According to DFT (r2SCAN), Ni5 Pt6 Ta1 (space group Cmmm) has a Ta-5d N(EF) per eV per Ta atom of 0.26, a Ni-3d N(EF) per eV per Ni atom of 1.09 and a Pt-5d N(EF) per eV per Pt atom of 0.46.
At the r2SCAN+rVV10 level, Ba2 Bi4 Cd1 Li3 (space group P-4m2) shows a first-neighbor distance r(Li–Bi) of 2.75 Å, a first-neighbor distance r(Cd–Bi) of 2.98 Å and a first-neighbor distance r(Ba–Bi) of 3.71 Å.
At the DFT (r2SCAN) level, Hf1 Mo1 Ti2 (space group P4/mmm) shows an ε2^inter(0.5 eV) of 74, an ε2^inter(0.75 eV) of 52, an ε2^inter(1 eV) of 29, an ε2^inter(1.25 eV) of 23, an ε2^inter(1.5 eV) of 26 and an ε2^inter(2 eV) of 22.
According to DFT (r2SCAN), Ba2 O15 P5 Rb1 (space group Pc) has an electric field gradient Vzz at Rb of 3.17 ×10²¹ V/m², a quadrupole asymmetry parameter for rubidium of 0.37, a Rb quadrupolar coupling magnitude of 10.2 MHz and a max. NQR freq. (Rb) of 5.22 MHz.